{"formula": "Lu2TeS", "sg": "R3m", "xc": "PET-MAD-S 1.6 (machine-learned potential)", "remark": "without LO-TO splitting", "top zone-centre optical mode [cm⁻¹]": 293}
{"formula": "Mg₅Se₂Te₃", "sg": "I4̄m2, no. 119", "case": "[001] axis strained uniaxially by +0.8%", "xc": "DFT-PBEsol", "average volume per atom [A^3/atom]": 30}
{"formula": "Ga₂InSbTe₆", "sg": "Cm, no. 8", "xc": "SevenNet-0 (machine-learned potential)", "remark": "doubtful: it includes the strain energy of another functional's geometry", "ΔEf [eV/atom]": -0.2}
{"formula": "In₂Al₃As₅", "sg": "I4̄m2, no. 119", "case": "under 1 GPa", "xc": "rMS-RPBEl", "theoretical bandgap [eV]": 1.2}
{"formula": "ZrZn2", "sg": "P63/mmc", "xc": "r2SCAN+SOC", "ΔEf [eV/atom]": -0.3, "measured": "ZrZn2 (Fd-3m): formation enthalpy -148 kJ/mol (298 K)"}
{"formula": "CoRhAg₂Te₈", "sg": "C2/m, no. 12", "xc": "DFT (r2SCAN)", "near-Fermi-level density of states (DOS, window half-width ≈ 0.4 eV) [states/eV per atom]": 0.364, "ω_max(Γ) of the simulation cell [cm⁻¹]": 237.1, "enthalpy of mixing ΔH_mix from the P2/m end members RhAgTe₄ and CoAgTe₄ [meV per atom]": -1.019}
{"formula": "Y₂Rh₂Sb", "sg": "Immm, no. 71", "xc": "r2SCAN+SOC", "ΔEf [eV/atom]": -1.0}
{"formula": "Sn₆Si₅Ge", "sg": "Cm, no. 8", "xc": "GFN1-xTB (tight binding)", "average volume per atom [A^3/atom]": 27}